DFT results

| crystal | space group | method | remark | formation energy [eV per atom] |
|---|---|---|---|---|
| ZnLiPd₆Pt₄ | #139 | LDA | doubtful: it includes the strain energy of another functional's geometry | -0.2 |
| Ni₃CuMo₂Ti₆ | #107 | r2SCAN | - | -0.2 |